Simulation summary

Q: What does PBEsol give for the ZrMo2SiC4(11-20) surface (P3m1, No. 156) (5.1 Å thick film)?
A: The work function is 4.1 eV.

Task: estimate the r2SCAN result for the LaTiSb2(101) surface (P4/nmm, No. 129) (11.9 Å thick film).
Answer: surface energy 1.0 J/m2

Task: estimate the HSE06 result for beryllium incorporated on the magnesium sublattice in hexagonal magnesium diboride (site fraction 1/24).
Answer: density of states within about 0.4 eV of the Fermi level 0.170 states/eV per atom

Q: What does PBEsol give for a neutral vacancy on the fluorine sublattice (site 3 of 3) in a sheet of Sn2HfF8 (33-atom host supercell)?
A: The net spin moment of the cell is 1 μB and the largest spin moment on one atom is 0.125 μB.

Task: estimate the BEEF-vdW result for Al substituting for Hg (site 1 of 3) in CdHgTe2 (Pm) (1 in 6).
Answer: substitution energy -0.3 eV

Q: What does optB88-vdW give for Ba3SrPd4Te4 (C2)?
A: The mean electron mass is 0.20 m_e.

Task: estimate the r2SCAN result for the (11-20) surface of YbAgBi (P63mc) (9.6 Å film) (remark: 4f levels left out).
Answer: electron affinity 3.8 eV

Q: What does HSE06 give for the Ga2AlAs3(10-10) surface (P31m, No. 157) (12.0 Å thick film)?
A: The calculated smallest direct gap is 2.083 eV.

Q: What does LDA give for tellurium incorporated on the bromine sublattice in ZrSe2Br2 (C2/m, No. 12) (site fraction 1/12)?
A: The net spin moment of the cell is 1 μB and the largest spin moment on one atom is 0.694 μB.

Task: estimate the DSH result for neutral tantalum on the aluminum site (site 1 of 2) in ordered AlTa0.5Nb0.5O4 (C2, No. 5) (24-atom host supercell) (remark: doubtful: the moment doesn't fit the electron count, so bands are partly filled on this k-mesh).
Answer: calculated widest gap near the Fermi level 2.975 eV, calculated gap between filled and empty levels 0.000 eV, net spin moment of the cell 1 μB and largest spin moment on one atom 0.817 μB

Task: estimate the r²SCAN+D3(BJ) result for the double perovskite MgLa2ZrO6(010) surface (11.5 Å thick film).
Answer: surface energy 1.5 J/m2

Task: estimate the LDA result for rocksalt lutetium monoselenide.
Answer: calculated band gap 0.0 eV

Task: estimate the PBEsol result for TaNbN (P-3m1, No. 164).
Answer: lowest optical phonon at the zone centre (negative if imaginary) 71.09 cm⁻¹

Q: What does PBEsol give for Co6LiZnGa4 (I4/mmm)?
A: The energy of formation is -0.2 eV/atom.

Q: What does r2SCAN give for bismuth incorporated on the tungsten sublattice in WPt2 (Immm, No. 71) (site fraction 1/9)?
A: The lattice constant a is 2.795 Å, the lattice constant b is 3.984 Å, the lattice constant c is 8.362 Å, the mean distance from the doped site to its 12 nearest neighbours is 2.864 Å and the change in volume per atom is 2.328 %.

Q: What does SG4 give for BiSbGe2O7 (C2, No. 5)?
A: The volume is 14 Å³/atom.

Q: What does HSEsol give for a neutral vacancy on the palladium sublattice in Zr3PdZn2 (P4/mmm, No. 123) (24-atom host supercell)?
A: The density of states within about 0.4 eV of the Fermi level is 0.634 states/eV per atom.

Task: estimate the HSE06 result for SrBi2HfSO5 (P1, No. 1).
Answer: calculated band gap 3.3 eV

Q: What does MS-PBEl give for phosphorus incorporated on the sulfur sublattice in ordered Hf2Se0.5S0.5 (P-6m2, No. 187) (site fraction 1/4) (remark: doubtful: it includes the strain energy of another functional's geometry)?
A: The substitution energy is 0.4 eV.

Task: estimate the HSE06 result for the (110) surface of In2Te (C2/m) (8.2 Å film) (remark: doubtful: it includes the strain energy of another functional's geometry).
Answer: surface energy 0.1 J/m2

Q: What does HISS+SOC give for the BaScCuTe3(010) surface (P21/m, No. 11) (8.5 Å thick film)?
A: The calculated smallest direct gap is 2.197 eV.

Task: estimate the HSE06 result for Ir3Pt (P4/mmm, No. 123).
Answer: calculated band gap 0.0 eV

Task: estimate the HSE06 result for the CoCr2Se4(110) surface (C2/m, No. 12) (3.4 Å thick film).
Answer: largest spin moment on one atom 3.217 μB

Q: What does MS2 give for a neutral S vacancy (site 2 of 5) in Cd6S5Se (Cm) (36-atom cell, from the pure elements) (remark: doubtful: it includes the strain energy of another functional's geometry)?
A: The defect formation energy is 2.8 eV.